Calculated properties

ZrFe2Ge2 (I4/mmm), (001) surface
functional: learned potential, on a structure that it relaxed and DFT didn't
adsorption energy of H by a learned potential, which relaxed the structure: -0.36 eV
adsorption energy of N by a learned potential, which relaxed the structure: -0.44 eV
adsorption energy of H less that of N by a learned potential, which relaxed the structure: 0.08 eV

Sm3Sc3Pd2Au (P-62m)
functional: DFT-r2SCAN
density: 7.65 g/cm³
energy above competing phases: 35 meV/atom
states at Fermi level: 0.80 per eV per atom

Th3O2N2Se (R-3m)
functional: DFT-HSE06
computed band gap: 3.1 eV

Ba2Pd2Cd (Immm), (001) face
functional: DFT-r2SCAN
surface energy: 0.5 J/m2

Pd2TlIn2 (P-3m1)
functional: DFT-PBE
density: 9.92 g/cm³
energy above competing phases: 80 meV/atom
cohesive energy: 3.13 eV/atom
states at Fermi level: 0.31 per eV per atom

YTe5 (Cmcm)
functional: r2SCAN+rVV10
volume: 36 Å³/atom

BaRuGe3 (I4mm), (112) face
functional: DFT-r2SCAN
surface energy: 0.8 J/m2

Gd2BiO4Cl (P4mm)
functional: BEEF-vdW
largest atomic moment: 6.80 μB
magnetisation: 0.00 T
lead of parallel spins over the best other order: -5 meV per magnetic atom